Simulation summary

Calculations on Zn4BeS5 [I-4, #82] with r2SCAN+rVV10 yield a shear modulus of 41 GPa and a Young's modulus of 105 GPa.
With r2SCAN+U, we obtain for Fe2TiO4 [C2/c, #15] a shear modulus of 49 GPa and a Young's modulus of 134 GPa.
Calculations on ZrCo6Ge6 [P6/mmm, #191] with DFT-r2SCAN yield a shear modulus of 110 GPa and a Young's modulus of 276 GPa.
With DFT-r2SCAN, we obtain for MgTeO4 [P21/c] a shear modulus of 97 GPa and a Young's modulus of 238 GPa.
Calculations on perovskite MnVO3 [Pnma] with r2SCAN+U yield a shear modulus of 97 GPa and a Young's modulus of 250 GPa.
Calculations on SrBeF4 [P21/c, #14] with r2SCAN+rVV10 yield a shear modulus of 26 GPa and a Young's modulus of 69 GPa.
With DFT-r2SCAN, we obtain for karrooite (MgTi2O5) [Cmcm] a shear modulus of 79 GPa and a Young's modulus of 207 GPa. Experiment gives it a Young's modulus of 250 GPa (298 K).
With DFT-r2SCAN, we obtain for Ir3Zn2Si [P-3m1, #164] a shear modulus of 105 GPa and a Young's modulus of 278 GPa.
With DFT-r2SCAN, we obtain for TaFeSi [Pnma, #62] a shear modulus of 114 GPa and a Young's modulus of 286 GPa.
Calculations on Na3Mg2SbS6 [C2/m, #12] with r2SCAN+rVV10 yield a shear modulus of 36 GPa and a Young's modulus of 87 GPa.
With DFT-r2SCAN, we obtain for TiVGaN [P-3m1] a shear modulus of 122 GPa and a Young's modulus of 299 GPa.
Calculations on KAg2Cl3 [Immm, #71] with r2SCAN+rVV10 yield a shear modulus of 9 GPa and a Young's modulus of 24 GPa.